Simulation summary

Formula & Space group & Case & Method & Remark & Result \\
\hline
C$_8$H$_{12}$N$_4$ & P$\bar{1}$ & - & HSE06+D3 & - & computed E$_{gap}$ 4.82 eV \\
MnFe2MgN & P4/mmm & -1% biaxial strain in the (001) plane & SOGGA & - & computed E$_{gap}$ 0.00 eV \\
CdPbSSe & R3m & same cell size and shape as MgPbSSe & DFT-PBEsol & without LO-TO splitting & maximum zone-center phonon frequency (no LO-TO splitting) 217 cm^-1 \\
In$_4$AlP$_5$ & I$\bar{4}$m2 & - & DFT (LDA) & doubtful: it includes the strain energy of another functional's geometry & formation energy -0.28 eV/atom \\
Ag$_2$Sc$_2$Te$_3$Se & Pc & - & PET-OMAD-S (machine-learned potential) & - & cell volume per atom 31.0 Å³/atom \\
HfPtO$_4$ & I4$_1$md & - & DFT-PBEsol & - & effective mass of electrons 0.99 m₀ \\
cubic perovskite BaVO$_3$ & - & - & LDA (VWN) & - & D(E) averaged from about 0.2 eV below to about 0.2 eV above E$_F$ 0.355 states/eV per atom; spin polarization P close to the Fermi level 8.31 %; largest local magnetic moment (spin contribution) 0.187 μB \\
VFeNi$_4$ & Cmmm & same cell size and shape as VFePd$_4$ & DFT-PBEsol & doubtful & D(E) averaged from about 0.4 eV below to about 0.4 eV above E$_F$ 1.287 states/eV per atom; polycrystalline shear modulus in the Voigt-Reuss-Hill approximation 40.62 GPa; Young's modulus E in the Hill approximation 89.36 GPa; largest local magnetic moment (spin contribution) 2.701 μB; Hill-averaged Poisson ratio 0.100; polycrystalline longitudinal sound velocity 3.647 km s⁻¹ \\
NbMoSe$_5$ & P2$_1$/m & - & rMGGAC & - & D(E) averaged from about 0.4 eV below to about 0.4 eV above E$_F$ 0.206 states/eV per atom \\
Cs$_2$AgGeBr$_5$Cl & I4mm & - & DFT (LDA) & - & D(E) averaged from about 0.2 eV below to about 0.2 eV above E$_F$ 0.113 states/eV per atom \\
Ba$_2$AlNbO$_6$ & Fm$\bar{3}$m & - & DFT-r2SCAN & - & formation energy -3.28 eV/atom \\
HfTi$_7$O$_{16}$ & P1 & +2% [001] uniaxial strain, lateral dimensions fixed & GW (G₀W₀@r2SCAN) & - & computed E$_{gap}$ 3.89 eV \\
Sn$_3$SeTe$_2$ & I4/mmm & at 1 gigapascals & DFT-PBEsol & - & cell volume per atom 29.0 Å³/atom \\
MnCoF$_6$ & R$\bar{3}$ & - & BLYP & not the ground state; doubtful: it includes the strain energy of another functional's geometry & formation energy -2.24 eV/atom \\
WTiPt$_2$ & Cmmm & - & rSCAN & - & cell volume per atom 15.2 Å³/atom \\
Co$_2$Ag$_2$CuRu & C2/m & - & DFT-PBEsol & - & lattice constant a 9.410 Å; cell length b 5.313 Å; cell parameter along the c axis 7.973 Å; D$_{calc}$ 10.24 g/cc; mean nearest-neighbor separation 2.510 Å; β (conventional cell) 125.8 deg \\
Cd2ZnS2Te & P3m1 & +1.5% uniaxial strain along [1-100], other dimensions held & DFT (LDA) & - & ΔE vs. the undeformed cell 1.547 meV per atom; applied uniaxial stress (σ > 0 for tension) 1.352 GPa \\
Cu$_6$Sn & R$\bar{3}$m & (10$\bar{1}$0) in-plane biaxial strain of +2.25% & DFT-r2SCAN & - & D(E) averaged from about 0.2 eV below to about 0.2 eV above E$_F$ 0.287 states/eV per atom; ΔE vs. the undeformed cell 3.715 meV per atom; average in-plane stress (tensile positive) 1.848 GPa \\
ZnB2O4 (zinc metaborate) & I4/m & - & mTASK & doubtful & hole effective mass (harmonic mean over directions) 2.925 m₀ \\
Fe$_3$Pd$_5$ & Cmmm & spins antiparallel between neighbouring (100) planes & DFT (LDA) & - & D(E) averaged from about 0.4 eV below to about 0.4 eV above E$_F$ 1.066 states/eV per atom; largest local magnetic moment (spin contribution) 3.033 μB \\
FrTlMnF5 & Pmmm & - & DFT-PBEsol & - & polycrystalline shear modulus in the Voigt-Reuss-Hill approximation 10.78 GPa; Young's modulus E in the Hill approximation 28.22 GPa; largest normal-mode wavenumber at the simulation cell's Brillouin-zone center 546.0 cm^-1; largest local magnetic moment (spin contribution) 3.279 μB; Hill-averaged Poisson ratio 0.309; polycrystalline longitudinal sound velocity 2.571 km s⁻¹ \\
W$_5$Mn$_3$ & I4/mmm & same cell size and shape as Fe$_5$Mn$_3$ & DFT-r2SCAN & - & bulk modulus B$_0$ 587 GPa \\
Na2MgCl2Br2 & Cmmm & - & vdW-DF2 & - & effective mass of electrons 0.35 m₀ \\
VTiNbS$_6$ & Cm & ε_[010] = -2.25%, uniaxial & DFT (LDA) & - & D(E) averaged from about 0.2 eV below to about 0.2 eV above E$_F$ 0.891 states/eV per atom; largest local magnetic moment (spin contribution) 0.001 μB \\